Formula	Space group	Case	Method	Result
BaPb₂	P6/mmm	-	PET-OMat-S (machine-learned potential)	E_f -0.41 eV atom⁻¹
MgPd₂Ag	Fm-3m	-	HSE06	density of states within about 0.2 eV of the Fermi energy 0.145 states/eV per atom
V3Nb3Ge2Si	P-62m	at 20 GPa	r2SCAN	density of states within about 0.2 eV of the Fermi energy 0.414 states/eV per atom; spin polarization near the Fermi level -34.94 %; maximum local spin moment 1.228 μ_B
Pt10CdIn	Cmmm	+0.8% biaxial strain in the (001) plane	PBEsol	density of states within about 0.4 eV of the Fermi energy 0.859 states/eV per atom; elastic strain energy 1.209 meV per atom; average in-plane stress (tensile positive) 1.596 GPa